DFT results

[r2SCAN+rVV10] lone Mo adatom on stepped Ag(111) at the B step (triangular microfacet) (remark: this method missed its lab check on barriers; the adatom is metastable, as it's lower once it enters or rearranges the surface): upper-terrace diffusion barrier (hopping) = 0.029 eV, step-edge diffusion barrier (hopping along the step's foot) = 0.273 eV, hopping barrier for interlayer transport down the step, measured from the upper-edge site = 0.431 eV, additional step-edge barrier for hopping down, taken as descent saddle energy minus terrace saddle energy = 0.424 eV, interlayer diffusion barrier by the exchange (push-out) mechanism, from the upper step edge = 0.119 eV, additional step-edge barrier for exchange descent, taken as descent saddle energy minus terrace saddle energy = 0.112 eV